| Formula | System | Theory | Remark | Transition level above valence band of 4H-SiC (+2/+1) [eV] |
|---|---|---|---|---|
| a Si dangling bond (backed by three C) with N in place of the Si near the interface of SiO2 on the polar faces of 4H-SiC (model 3) | 0.7 Å into the 4H-SiC from interface 1, the Si face, (0001), of 4H-SiC against SiO2 | HISS | one site in one model; one charge is only metastable; the defect moves or rebonds away from this site; the same calculation in HSE06 missed its lab check | -0.04 |